DFT results

When Cu3Au3Ag2In6Sn2 in Fmm2 is calculated with DFT-PBEsol, the average volume per atom is 19.3 Å³/atom.
We ran SevenNet-l3i5 (machine-learned potential) on monoclinic TcKO3 in #11 and found that its average volume per atom is 21.5 Å³/atom.